First-principles data

Crystal  Symmetry  Theory  Remark  Top optical phonon [cm-1]
PbMn4Nb  F-43m  DFT (r2SCAN)  without LO-TO splitting  369